Calculations on an O atom (bonded to 4 In at 2.08 to 2.55 Å) in In-Ga-O in the amorphous phase (In:Ga at. ratio 1:5) (quenched sample no. 3, free of defects) with r2SCAN (remark: such values missed their lab check; a learned potential made the glass; the sign means little, as η is near 1) yield a ¹⁷O quadrupolar coupling constant C_Q of -3.96 MHz and an electric field gradient asymmetry parameter of 0.93. With LAK on r²SCAN geometries, we obtain for an O atom (bonded to 3 Ga; 2.72 Å from the defect) at interstitial H (charge -1; as a hydroxyl; nearest metals Ga at 2.4 Å, Ga at 2.5 Å, Ga at 2.5 Å, Ga at 2.7 Å and Ga at 2.9 Å) in Ga-Zn-O in the amorphous phase (Ga:Zn at. ratio 5:1) (remark: such values missed their lab check; a learned potential made the glass; metals trap two of the electrons; includes a lasting rearrangement of the glass) a ¹⁷O quadrupolar coupling constant C_Q of 5.24 MHz.